{"compound": "gaseous IrOI2", "system": "name: diiodooxoiridium", "method": "r2SCAN-D4//ωB97X-D3(BJ)", "remark": "not checked against measurements; probably a little low, as the bonds to iodine come out too short", "vertical electron affinity [eV]": 2.36, "anion vertical detachment energy [eV]": 3.05}
{"compound": "gaseous P(SiH3)3", "system": "name: tris(silyl)phosphine", "method": "CCSD(T)//ωB97X-D3(BJ)", "remark": "not checked against measurements", "vertical ionization energy [eV]": 9.49, "adiabatic ionization energy [eV]": 8.24}
{"compound": "low-density a-InGaZnO4 model with ρ = 4.75 g·cm⁻³", "system": "In atom (bonded to 5 O at 2.06 to 2.23 Å), sample 3, generated by quenching, no defect introduced", "method": "DFT-r2SCAN", "remark": "such values missed their lab check, which had only other elements; a learned potential made the glass", "quadrupole coupling C_Q of ¹¹⁵In [MHz]": -170, "field-gradient asymmetry η": 0.69}
{"compound": "wurtzite AlN alloyed with Gd at 33.3% of the cation sites", "system": "(0001) layer biaxially strained by -1%, one Al32Gd16N48 quasirandom cell, no configurational averaging", "method": "r2SCAN+rVV10", "remark": "not checked against measurements", "longitudinal sound speed along c at open circuit [km/s]": 6.99}